With r²SCAN+rVV10, we obtain for rearranged clean β-Si3N4(0001) + 18.7 H(ads) per nm² (1.50 nm² supercell) (remark: a rebuilt layer, which a real surface needn't reach; from a provisional projection) an initial mean ICOHP of intact N–Si backbonds, surface N later bonded to 1 added H of -8.43 eV and an ICOHP_avg,after of retained N–Si back bonds for surface N coordinated by 1 added H of -8.31 eV.
Calculations on initially bare Si0.5Ge0.5(100), with buckled dimers (p(2×2)), after adsorbing 0.8 HF per nm² (1.23 nm² cell) with r²SCAN+rVV10 (remark: from a provisional projection; one random arrangement of the alloy) yield an initial mean ICOHP of intact Ge–Si backbonds, surface Ge later bonded to 1 added H of -4.84 eV and an ICOHP_avg,after of retained Ge–Si back bonds for surface Ge coordinated by 1 added H of -5.18 eV.
Calculations on Si(100)-(2×1), with one Br on each dimer atom, after replacing 0.8 Br per nm² by F (1.18 nm² cell) with r²SCAN+rVV10 (remark: from a provisional projection) yield an ICOHP_avg,before of retained Si–Si back bonds for surface Si that ends up bonded to 1 added F of -5.28 eV and an average back-bond ICOHP to Si after surface modification (unbroken bonds, surface Si with 1 added F) of -5.45 eV.